low-density amorphous InGaZnO4 (5.53 g/cm³), Ga atom (bonded to 4 O at 1.81 to 1.86 Å), defect-free quenched configuration #6 by r2SCAN meta-GGA (remark: such values missed their lab check; a learned potential made the glass) -> quadrupole coupling C_Q of ⁷¹Ga 7.5 MHz, field-gradient asymmetry η 0.50